Calculated properties

interstitial-type Si defect near the boundary of a SiO<sub>2</sub> layer on Si<sub>3</sub>N<sub>4</sub>, a-Si<sub>3</sub>N<sub>4</sub> at 6.6 Å from interface 2, charge state +4: 4 N, charge state -2: 1 H + 2 N + 1 Si
functional: HISS
remark: one site in one model; includes a wider rearrangement of the stack; its rebonding leaves an atom further out short of a bond; the defect moves or rebonds away from this site; not converged with the cell's size; the same calculation in HSE06 missed its lab check
+4/+2 trap level above the valence band edge of amorphous Si<sub>3</sub>N<sub>4</sub>: 1.23 eV